Simulation summary

Crystal  Symmetry  Case  Theory  Remark  Result
Sn(SO3)2  P21/c  Cl on O's site, site 4e at 0.09 0.08 0.75  hybrid DFT (HSE06)  -  (+/0) donor level above the valence band 2.16 eV; (+/0) donor level below the conduction band 2.22 eV; (0/−) acceptor level above the valence band 3.61 eV; (0/−) acceptor level below the conduction band 0.77 eV
(101)-oriented tetragonal CsAuI₃ perovskite surface  -  top layer a half layer of Cs, then I, from the bulk band edges  r2SCAN+rVV10  -  E_vac − E_CBM 4.92 eV
MgSn₂O₅  Cmcm  Sb substituting for Sn (Sb(Sn))  r2SCAN with HSE06 band edges  further charges may be stable  unpaired electron number in the q = +1 state 0.00; unpaired electron number in the q = 0 state 1
GaAs  -  H–H defect pair (Hᵢ–Hᵢ)  DFT (r2SCAN)  -  binding energy (Hᵢ⁻ + Hᵢ⁺ -> (Hᵢ-Hᵢ)⁰, energy cost of separating the pair) 2.17 eV